Computed values

HSE06 gives a Ge vacancy near the interface of SiO2 on Si0.5Ge0.5(001) strained to Si (3.3 Å into the Si0.5Ge0.5 from interface 2, at a site bonded to 2 Ge + 2 Si) (remark: one site in one model; a nearby site is lower; a lower state of another sort isn't counted; not converged with the cell's size; this method missed its lab check) a vertical level above valence band of Si0.5Ge0.5 (charge 0 to -1) of 0.30 eV, a relaxation energy after the vertical transition (charge 0 to -1) of 0.21 eV, a vertical level above valence band of Si0.5Ge0.5 (charge -1 to 0) of -0.04 eV, a relaxation energy after the vertical transition (charge -1 to 0) of 0.12 eV and a mass-weighted displacement ΔQ between the charge states (0/-1) of 3.2 amu^½ Å.